Calculated properties

| Formula | Case | Method | Remark | Segregation energy from a substitutional site in bulk TiSi2 (negative if bound) [eV] |
|---|---|---|---|---|
| Al substituting for Ti at the coincidence interface of C54 TiSi2(001) with Si-terminated 3C-SiC(111) | substituting for Ti 3.4 Å from the interface plane, one solute atom per 0.59 nm², matched at 3:7 surface cells, rotated by 10.7°, SiC strained by 1.6% and 1%, with a the shortest axis and c the longest | DFT-r2SCAN | not checked against measurements; an idealized interface, with no sites tried inside the SiC | -0.81 |